DFT results

Crystal; Space group; Case; Method; Remark; Formation enthalpy [eV]
CaZrFe4Si4; P4/mmm; neutral Zr vacancy (V_{Zr}), pure-element reservoirs, 40-atom supercell; OFR2; doubtful: it includes the strain energy of another functional's geometry; 4.43
Cu8Sn; I4/mmm; neutral Cu vacancy (V_{Cu}) (next to 10 Cu and 2 Sn), 27-atom supercell, Cu-rich conditions; DFT-PBEsol; -; 0.74
Cd4ZnS4Te; Cm; neutral Cd vacancy (V_{Cd}) (site 2 of 4), pure-element reservoirs, 30-atom supercell; PET-OMAD-S+D3(BJ) (machine-learned potential); -; 1.14
Mg15Sc; P-6m2; neutral Mg vacancy (V_{Mg}) (site 5 of 5), 48-atom supercell, Sc-rich conditions; DFT-HSE06; doubtful: it includes the strain energy of another functional's geometry; 0.96
As2Te5; C2/m; neutral Te vacancy (V_{Te}) (2-fold site), 35-atom supercell, As-rich conditions; rVV10; -; 0.75
Hf2Zr2SSe7; P3m1; neutral S vacancy (V_{S}), pure-element reservoirs, 48-atom supercell; r2SCAN+D3(BJ); -; 4.35
kotulskite (PdTe); -; neutral Pd interstitial (Pd_{i}), 32-atom supercell, Te-rich conditions; optB88-vdW; doubtful: it includes the strain energy of another functional's geometry; 1.60
Ta2Ru; Cmcm; neutral Ta vacancy (V_{Ta}) (next to 4 Ru and 10 Ta), 36-atom supercell, Ru-rich conditions; MACE-MPA-0 (machine-learned potential); -; 2.37
Sr2CaPd3Sb4; P-4m2; neutral Sb vacancy (V_{Sb}) (site 1 of 3), pure-element reservoirs, 30-atom supercell; DFT-PBEsol; -; 1.31
Zn6S3Se2Te; Cm; neutral Te-on-Se antisite (site 1 of 2), 36-atom cell, from the pure elements; DFT-PBEsol; -; 0.79
Zr3V2C5; R-3m; neutral C vacancy (next to 6 V), 40-atom cell, from the pure elements; PET-OMAD-S (machine-learned potential); -; 0.11
Cs2RbK2CuSb2; R-3m; neutral Rb vacancy, 32-atom cell, from the pure elements; vdW-DF2; doubtful: it includes the strain energy of another functional's geometry; 0.67
Rh5Pt; P-62m; neutral antisite Rh on the Pt sublattice (Rh_{Pt}), 36-atom supercell, Rh-rich conditions; DFT-r2SCAN; -; 0.26
Ge7SSe5Te; Cm; neutral antisite Ge on the Se sublattice (Ge_{Se}) (site 3 of 5), pure-element reservoirs, 42-atom supercell; DFT-r2SCAN; doubtful: it includes the strain energy of another functional's geometry; 1.55
Mo5Pt4; I4/mmm; neutral Pt vacancy (V_{Pt}), 27-atom supercell, Mo-rich conditions; r2SCAN+SOC; doubtful: it includes the strain energy of another functional's geometry; 2.70
ScMoO4F; C2/m; neutral O vacancy (V_{O}) (site 2 of 3), pure-element reservoirs, 28-atom supercell; DFT-HSE06; -; 5.22
CaZrIr2; P4/mmm; neutral Ca vacancy (V_{Ca}), pure-element reservoirs, 32-atom supercell; DFT-PBEsol; -; 3.08
Pb6S2Se3Te; P-3m1; neutral S vacancy (V_{S}), pure-element reservoirs, 36-atom supercell; rev-vdW-DF2; doubtful: it includes the strain energy of another functional's geometry; 2.33
CuInTe2; R3m; neutral antisite Te on the In sublattice (Te_{In}), pure-element reservoirs, 28-atom supercell; MACE-MPA-0 (machine-learned potential); -; 1.29
Mg3ScNi4; P4/mmm; neutral Sc vacancy (V_{Sc}), pure-element reservoirs, 32-atom supercell; DFT-r2SCAN; -; 3.39
HfSnGe2O8; C2/m; neutral O vacancy (V_{O}) (next to 1 Ge, 1 Hf and 1 Sn), pure-element reservoirs, 36-atom supercell; DFT-r2SCAN; -; 4.49
LiZrMn2Se6; P-3m1; neutral Zr interstitial (Zr_{i}), pure-element reservoirs, 30-atom supercell; rVV10; -; -2.00
CaF2; P-62m; neutral Ca vacancy (V_{Ca}) (site 2 of 2), 27-atom supercell, F-rich conditions; SevenNet-0 (machine-learned potential); doubtful: the cells may differ in a second way, such as a distortion that only some of them made, so their differences needn't come from the stated change; 0.67
Co3BSn; Pm-3m; neutral B vacancy (V_{B}), pure-element reservoirs, 35-atom supercell; PET-OMat-S (machine-learned potential); -; 0.43
Mg2ScSn; P4/mmm; neutral antisite Sc on the Sn sublattice (Sc_{Sn}), pure-element reservoirs, 32-atom supercell; vdW-DF3-opt2; doubtful: it includes the strain energy of another functional's geometry; 2.44
Mg3Zn5O8; Pm; neutral O vacancy (V_{O}) (site 3 of 8), pure-element reservoirs, 32-atom supercell; DFT-PBEsol; -; 5.40
Zn2SSe; Pm; neutral S vacancy (V_{S}) (site 4 of 4), pure-element reservoirs, 32-atom supercell; r2SCAN+D4; doubtful: it includes the strain energy of another functional's geometry; 4.33
NiNb2S6; C2/m; neutral S interstitial (S_{i}), pure-element reservoirs, 27-atom supercell; rVV10; -; 1.02
Rb2SeF4Br2; I4/mmm; neutral Br vacancy (V_{Br}), pure-element reservoirs, 36-atom supercell; DFT-PBEsol; -; 1.53
YCuIn5; P4/mmm; neutral antisite In on the Cu sublattice (In_{Cu}), pure-element reservoirs, 28-atom supercell; N12; doubtful: it includes the strain energy of another functional's geometry; 0.96
Ba4GeP; P4/mmm; neutral P vacancy (V_{P}), pure-element reservoirs, 24-atom supercell; DFT-HSE06; doubtful: it includes the strain energy of another functional's geometry; 3.40
Ca2Pd2Si; Fdd2; neutral Si vacancy (V_{Si}), pure-element reservoirs, 30-atom supercell; MACE-MPA-0 (machine-learned potential); -; 2.08